{"compound": "trigonal Mn3B7O13F boracite", "method": "r2SCAN+U", "F 2p orbital occupancy per atom": 5.8, "occupied F 2p band centre relative to the VBM [eV]": -4.90}
{"compound": "Cd2Cs2Po2S", "space_group": "#12", "method": "r2SCAN+rVV10", "Cs 5p orbital occupancy per atom": 6.0, "occupied Cs 5p band centre relative to the VBM [eV]": -8.25, "Cd 4d orbital occupancy per atom": 10, "occupied Cd 4d band centre relative to the VBM [eV]": -8.22, "Po 6p orbital occupancy per atom": 5.1, "occupied Po 6p band centre relative to the VBM [eV]": -1.40}
{"compound": "Y4PtTe2S", "space_group": "P2/m", "method": "r2SCAN+rVV10", "Te 5p orbital occupancy per atom": 4.6, "occupied Te 5p band center relative to the Fermi level [eV]": -3.88, "S 3p orbital occupancy per atom": 4.7, "occupied S 3p band center relative to the Fermi level [eV]": -5.10}
{"compound": "Ga6ZnMg5", "space_group": "#71", "method": "DFT (r2SCAN)", "Zn 3d orbital occupancy per atom": 10, "occupied Zn 3d band center relative to the Fermi level [eV]": -7.71, "Ga 4s orbital occupancy per atom": 1.5, "occupied Ga 4s band center relative to the Fermi level [eV]": -6.04, "Ga 4p orbital occupancy per atom": 2.7, "occupied Ga 4p band center relative to the Fermi level [eV]": -3.30}
{"compound": "CrBa2N3", "space_group": "#63", "method": "DFT (r2SCAN)", "Ba 5p orbital occupancy per atom": 5.9, "occupied Ba 5p band center relative to the Fermi level [eV]": -13.87, "Cr 3d orbital occupancy per atom": 4.3, "occupied Cr 3d band center relative to the Fermi level [eV]": -4.44, "N 2p orbital occupancy per atom": 4.3, "occupied N 2p band center relative to the Fermi level [eV]": -3.82}
{"compound": "CeFe4B4", "space_group": "P42/n", "method": "DFT (r2SCAN)", "Ce 5d orbital occupancy per atom": 2.4, "occupied Ce 5d band center relative to the Fermi level [eV]": -3.44, "Ce 4f orbital occupancy per atom": 1.1, "occupied Ce 4f band center relative to the Fermi level [eV]": -0.74, "Fe 3d orbital occupancy per atom": 6.8, "occupied Fe 3d band center relative to the Fermi level [eV]": -2.46}
{"compound": "Co2Mn3CrP6O24", "space_group": "#1", "method": "r2SCAN+U", "P 3p orbital occupancy per atom": 1.0, "occupied P 3p band centre relative to the VBM [eV]": -6.15, "O 2p orbital occupancy per atom": 5.0, "occupied O 2p band centre relative to the VBM [eV]": -3.98}
{"compound": "La2C2F", "space_group": "#15", "method": "DFT (r2SCAN)", "F 2p orbital occupancy per atom": 5.5, "occupied F 2p band center relative to the Fermi level [eV]": -7.55}
{"compound": "TlBa2Cu2CmO7", "space_group": "Pmm2", "method": "r2SCAN+U", "Cu 3d orbital occupancy per atom": 9.2, "occupied Cu 3d band centre relative to the VBM [eV]": -4.40, "occupation number n_6d per Cm atom": 1.2, "ε_6d − E_VBM (Cm, occupied states) [eV]": -3.88, "occupation number n_5f per Cm atom": 7.1, "ε_5f − E_VBM (Cm, occupied states) [eV]": -1.29}
{"compound": "PdNiLa2O6", "space_group": "#148", "method": "r2SCAN+U", "La 5d orbital occupancy per atom": 1.1, "occupied La 5d band centre relative to the VBM [eV]": -2.82, "La 4f orbital occupancy per atom": 0.2, "occupied La 4f band centre relative to the VBM [eV]": -1.98, "Ni 3d orbital occupancy per atom": 8.1, "occupied Ni 3d band centre relative to the VBM [eV]": -2.80}
{"compound": "Pd14CrNb", "space_group": "#123", "method": "DFT (r2SCAN)", "Nb 4d orbital occupancy per atom": 3.8, "occupied Nb 4d band center relative to the Fermi level [eV]": -3.36, "Cr 3d orbital occupancy per atom": 4.8, "occupied Cr 3d band center relative to the Fermi level [eV]": -1.79, "Pd 4d orbital occupancy per atom": 9.3, "occupied Pd 4d band center relative to the Fermi level [eV]": -2.71}
{"compound": "C12H9BrN2O2S", "space_group": "#2", "method": "r2SCAN+rVV10", "N 2p orbital occupancy per atom": 3.7, "occupied N 2p band centre relative to the VBM [eV]": -6.37, "S 3p orbital occupancy per atom": 1.4, "occupied S 3p band centre relative to the VBM [eV]": -8.59, "Br 4p orbital occupancy per atom": 5.0, "occupied Br 4p band centre relative to the VBM [eV]": -3.24}